| Compound | Space group | System | Method | Surface energy averaged over both terminations [J/m2] | Mean tensile surface stress τ (in-plane average) [N/m] |
|---|---|---|---|---|---|
| Lu₆FeSb₂ | P-62m | (11-20) facet, 2 Lu termination above FeSb₂ and, on the other side, Lu termination above 2 Lu | r²SCAN | 1.05 | 0.9 |
| Ti₄InGaN₂ | P-6m2 | (10-10) facet, In (out of Ti₂In) termination above 2 Ti (out of Ti₂Ga) and 2 N and, on the other side, Ga (out of Ti₂Ga) termination above 2 Ti (out of Ti₂In) and 2 N | r²SCAN | 1.64 | 2.2 |
| V₃Au₂ | I4/mmm | (103) facet, V termination above V and Au and, on the other side, V termination above Au | r²SCAN | 1.80 | 1.4 |
| IrPt₃Si₄ | Pm | (001) facet, Si termination above Pt and Ir and, on the other side, Si termination above Pt, Pt, Si, Si and Ir | r²SCAN | 1.82 | 0.6 |